Computed values

crystal, system, theory, remark, result
reaction H2* → 2 H* on Ru(0001) precovered with 2.0 tmm per nm², "1.02 nm² cell, tmm: trimethylenemethane", harmonic transition-state theory on r2SCAN+rVV10//rev-vdW-DF2, the same calculation in rev-vdW-DF2 missed its lab check on clean surfaces' barriers, "base-10 logarithm of the per-site reverse rate constant in s⁻¹ at 300 °C and unit coverages 6.2; log10(sr) at 300 °C, with sr the reactive sticking coefficient without blocking by the layer 0.0"
dissociation of adsorbed TiI4 into adsorbed TiI3 and an adsorbed I atom on Al-terminated γ-TiAl(110), -, harmonic transition-state theory on RPBE//rev-vdW-DF2, may include the slab's own magnetism; DFT didn't follow the whole path, base-10 logarithm of the per-site reverse rate constant in s⁻¹ at 300 °C and unit coverages 0.7; log₁₀ of the surface reaction probability per collision from the gas phase at 300 °C -5.8
the reaction SiClN(C(CH3)(NCH(CH3)2))(CH(CH3)2)* → SiN(C(CH3)(NCH(CH3)2))(CH(CH3)2)* + Cl* on Ni-terminated δ-Ni2Si(100) (axes b < a < c), -, harmonic transition-state theory on rev-vdW-DF2, this method missed its lab check on barriers; the surface itself rearranges, base-10 logarithm of the per-site reverse rate constant in s⁻¹ at 300 °C and unit coverages 7.9
Si2* → 2 Si* on Al/Rh-terminated RhAl(110), -, harmonic transition-state theory on r2SCAN+rVV10//rev-vdW-DF2, the same calculation in rev-vdW-DF2 missed its lab check on barriers, base-10 logarithm of the per-site reverse rate constant in s⁻¹ at 300 °C and unit coverages 11.0
surface reaction AlH(CH3)2F(ads) + IrF5(ads) → Al(CH3)2F(ads) + IrHF5(ads) on Al/Ir-terminated IrAl(110), -, harmonic transition-state theory on optB88-vdW//rev-vdW-DF2, "the same calculation in rev-vdW-DF2 missed its lab check on barriers; a lower minimum than the products' lies just after the saddle; only an estimate, as no saddle converged", base-10 logarithm of the per-site reverse rate constant in s⁻¹ at 300 °C and unit coverages 13.1
reaction Cu(P(CH3)3)(acac)* → Cu(acac)* + P(CH3)3* on Al-terminated θ-CuAl2(001), acac: acetylacetonate, harmonic transition-state theory on RPBE//rev-vdW-DF2, "the surface itself rearranges; the barrier may be far too high, as the path may not begin at the reactant's lowest pose", base-10 logarithm of the per-site reverse rate constant in s⁻¹ at 300 °C and unit coverages 6.5
surface dissociation of SiH* to H* + Si* on Rh(211) precovered by silicon (20.6 atoms nm⁻²), surface cell area 1.07 nm², harmonic transition-state theory on optB88-vdW//rev-vdW-DF2, "the same calculation in rev-vdW-DF2 missed its lab check on clean surfaces' barriers; the surface itself rearranges; the layer rearranges into a lower form than its reference; an adsorbed state may be short-lived; the layer has a lower arrangement that the search missed; the barrier may be too high, as the path starts above the reactants' lowest state; counts from the reactant's rearranged layer; the top may be too high, as its layer is in a higher form than the reactant's; a lower path, on which other bonds change too, may exist", base-10 logarithm of the per-site reverse rate constant in s⁻¹ at 300 °C and unit coverages 3.6
the reaction MoCl3* → MoCl2* + Cl* on Mo(321), -, harmonic transition-state theory on rev-vdW-DF2, "this method missed its lab check on barriers; no saddle, as the path falls straight to the products; a reactant or product has no intact minimum; further bonds break past the saddle", base-10 logarithm of the per-site reverse rate constant in s⁻¹ at 300 °C and unit coverages 4.3
reaction NH2* + O* → NH* + OH* on Si-terminated Mo3Si(110), -, harmonic transition-state theory on r2SCAN+rVV10//rev-vdW-DF2, the same calculation in rev-vdW-DF2 missed its lab check on barriers, base-10 logarithm of the per-site reverse rate constant in s⁻¹ at 300 °C and unit coverages 10.2
Ta(CH2)(CH3)* → Ta(CH3)* + CH2* on Si-terminated TaSi2(10-12), -, harmonic transition-state theory on r2SCAN+rVV10//rev-vdW-DF2, the same calculation in rev-vdW-DF2 missed its lab check on barriers; the surface itself rearranges, base-10 logarithm of the per-site reverse rate constant in s⁻¹ at 300 °C and unit coverages 3.8
formation of TiF3* and HF* from TiF4* and H* on the Si-terminated (021) surface of C49-TiSi2 (lattice constants a < c < b), -, harmonic transition-state theory on RPBE//rev-vdW-DF2, "the surface itself rearranges; only an estimate, as no saddle converged", base-10 logarithm of the per-site reverse rate constant in s⁻¹ at 300 °C and unit coverages 7.1
"cleavage of iodine from surface-bound WOI2, with WOI and I both staying adsorbed, on tetragonal WSi2(112) terminated by silicon", -, harmonic transition-state theory on rev-vdW-DF2, "this method missed its lab check on barriers; no saddle, as the path falls straight to the products", base-10 logarithm of the per-site reverse rate constant in s⁻¹ at 300 °C and unit coverages 7.5
the reaction CH3N(CH3)CH2C(CH3)(O)O* → CH3N(CH3)CH2C(CH3)O* + O* on Cu(111), -, harmonic transition-state theory on r2SCAN+rVV10//rev-vdW-DF2, the same calculation in rev-vdW-DF2 missed its lab check on barriers; a lower minimum than the products' lies just after the saddle, base-10 logarithm of the per-site reverse rate constant in s⁻¹ at 300 °C and unit coverages 12.5
surface reaction AlI2(ads) + CoCl2(ads) → AlClI2(ads) + CoCl(ads) on Al/Co-terminated CoAl(110), -, harmonic transition-state theory on optB88-vdW//rev-vdW-DF2, "the same calculation in rev-vdW-DF2 missed its lab check on barriers; an adsorbate has partly split; the program warned about an electronic state; close to its periodic image, so may depend on the cell's size; only an estimate, as no saddle converged; further bonds break past the saddle", base-10 logarithm of the per-site reverse rate constant in s⁻¹ at 300 °C and unit coverages 6.3
the reaction Ta(CH3)Cl4* + H* → TaCl4* + CH4* on Al-terminated Al3Ta(110), -, harmonic transition-state theory on r2SCAN+rVV10//rev-vdW-DF2, the same calculation in rev-vdW-DF2 missed its lab check on barriers; the program warned about an electronic state, base-10 logarithm of the per-site reverse rate constant in s⁻¹ at 300 °C and unit coverages -5.8
reaction Al(C2H5)2(EtCp)* → Al(C2H5)(EtCp)* + C2H5* on Al/Ni-terminated NiAl(110), -, harmonic transition-state theory on optB88-vdW//rev-vdW-DF2, the same calculation in rev-vdW-DF2 missed its lab check on barriers; the path may not begin at the reactant's pose, base-10 logarithm of the per-site reverse rate constant in s⁻¹ at 300 °C and unit coverages 10.1; log₁₀ of the surface reaction probability per collision from the gas phase at 300 °C 0.0
reaction Ti(N(CH3)2)2* + H* → Ti(N(CH3)2)* + HN(CH3)2* on Si-terminated TiSi(210) (axes b < c < a), -, harmonic transition-state theory on optB88-vdW//rev-vdW-DF2, "the same calculation in rev-vdW-DF2 missed its lab check on barriers; only an estimate, as no saddle converged", base-10 logarithm of the per-site reverse rate constant in s⁻¹ at 300 °C and unit coverages 6.6
reaction Mo(N(CH3)2)4* → Mo(N(CH3)2)3* + N(CH3)2* on Si-terminated tetragonal MoSi2(112) precovered with 15.7 Si per nm², surface cell area 1.65 nm², harmonic transition-state theory on r2SCAN+rVV10//rev-vdW-DF2, "the same calculation in rev-vdW-DF2 missed its lab check on clean surfaces' barriers; the surface itself rearranges; an adsorbed state may be short-lived; the layer rearranges into a lower form than its reference; the barrier may be too high, as the path starts above the reactants' lowest state; the search may have missed a lower arrangement of the layer; the layer is metastable", base-10 logarithm of the per-site reverse rate constant in s⁻¹ at 300 °C and unit coverages -5.8
reaction NH3* + O* → NH2* + OH* on Al-terminated RuAl(100), -, harmonic transition-state theory on optB88-vdW//rev-vdW-DF2, the same calculation in rev-vdW-DF2 missed its lab check on barriers, base-10 logarithm of the per-site reverse rate constant in s⁻¹ at 300 °C and unit coverages 10.2
the reaction SiH2SiH2* → 2 SiH2* on Co/Si-terminated CoSi(100) precovered with 12.8 Si per nm², 1.17 nm² cell, harmonic transition-state theory on optB88-vdW//rev-vdW-DF2, the same calculation in rev-vdW-DF2 missed its lab check on clean surfaces' barriers, base-10 logarithm of the per-site reverse rate constant in s⁻¹ at 300 °C and unit coverages 4.2
reaction NO* → N* + O* on Si-terminated ZrSi2(021) (axes c < a < b), -, harmonic transition-state theory on r2SCAN+rVV10//rev-vdW-DF2, the same calculation in rev-vdW-DF2 missed its lab check on barriers; no saddle was found on the path, base-10 logarithm of the per-site reverse rate constant in s⁻¹ at 300 °C and unit coverages -17.8
SiHN(CH3)2* dissociation to SiN(CH3)2* + H* at the (110) surface of tungsten, -, harmonic transition-state theory on rev-vdW-DF2, this method missed its lab check on barriers, base-10 logarithm of the per-site reverse rate constant in s⁻¹ at 300 °C and unit coverages 7.6
reaction SiCl2OCH(CH2N(CH3)2)(CH3)* → dmap* + SiCl2* on Ni/Si-terminated NiSi(010) (axes b < a < c), dmap: 1-dimethylamino-2-propoxide, harmonic transition-state theory on optB88-vdW//rev-vdW-DF2, the same calculation in rev-vdW-DF2 missed its lab check on barriers, base-10 logarithm of the per-site reverse rate constant in s⁻¹ at 300 °C and unit coverages 6.0
"H atom transfer from adsorbed CH3CHCH2 to the Si-terminated CoSi2(111) surface, leaving CH2CHCH2*", -, harmonic transition-state theory on RPBE//rev-vdW-DF2, -, base-10 logarithm of the per-site reverse rate constant in s⁻¹ at 300 °C and unit coverages 8.7; log₁₀ of the surface reaction probability per collision from the gas phase at 300 °C -10.7